DFT results

fluorite CaF2, tin dopant on a calcium site, using elemental reference phases for the atomic chemical potentials
functional: HSE
remark: not checked against measurements
defect formation energy at mid-gap: 6.01 eV
preferred defect charge q with the electron chemical potential at mid-gap: 0.00 e
defect formation energy of the +2 charge state for E_F at the valence band edge: -2.77 eV
defect formation energy of the 0 charge state for E_F at the valence band edge: 6.01 eV
defect formation energy of the -2 charge state for E_F at the valence band edge: 22.63 eV
defect formation energy of the -3 charge state for E_F at the valence band edge: 31.11 eV

a stack of α-In2Se3-type In2S3 (fourfold side down), α-In2Se3-type In2S3 (fourfold side down) and α-In2Se3-type In2S3 (fourfold side up) (bottom to top) in AbBcA BaAcB AcBbA stacking, sites lettered from the bottom, anions in capitals
functional: rev-vdW-DF2
remark: not checked against measurements; rough, as the gap is nearly or fully closed
interlayer binding energy per unit area per interface: 16.78 meV Å⁻²
potential step ΔV (upper minus lower vacuum): -1017.4 mV
OOP 2D polarization (positive when pointing up): -9.008 pC/m

low-density a-InGaZnO4 (ρ = 5.24 g/cm³), Ga atom (bonded to 5 O at 1.84 to 2.08 Å), quenched sample no. 4, free of defects
functional: r2SCAN with semicore states
remark: such values missed their lab check; a learned potential made the glass
⁷¹Ga C_Q: 11.5 MHz

HNEt2 adsorbed on bare Rh(111), coverage 1.01 per nm², intact
functional: rev-vdW-DF2
remark: the same calculation in r2SCAN+rVV10 missed its lab check
adsorption energy (negative if bound): -1.45 eV

gaseous InMe2(nBu)
functional: PBE0-D3(BJ)
shortest In-C distance, centre to ligand: 2.164 Å
longest In–C coordination distance at the In center: 2.178 Å
intrinsic atomic orbital partial charge on the central indium: 0.97 e
Bader partial charge on the In centre: 1.22 e

MgO [Fm-3m, cubic], hydrogen interstitial defect paired with a fluorine dopant on an oxygen site, charge state 0
functional: r²SCAN
remark: such values missed their lab check
ΔE_B(O 1s) relative to the perfect crystal (initial state, mean of 3 atoms 3.0 Å from the defect centre): -0.29 eV
ΔE_B(O 1s) relative to the perfect crystal (initial state, mean of 3 atoms 3.2 Å from the defect centre): -0.19 eV

oxygen vacancy in amorphous indium–zinc oxide (In:Zn atomic ratio 1:3)
functional: DD-PBE0
remark: a learned potential made the glass; not checked against measurements; some of its traps are shallow in r2SCAN, and may ionise in a larger cell
standard deviation across samples of the thermodynamic (+2/0) transition level, each charge state at its most stable site: 0.19 eV

planar-constrained hexagonal h-Al0.83Sc0.17N with 8.33% of the cations replaced by Y, relaxed lattice parameters and positions (zero stress), one Al36Sc8Y4N48 SQS, no configurational averaging
functional: r2SCAN+rVV10
remark: not checked against measurements
a: 3.417 Å
c-axis lattice parameter: 4.315 Å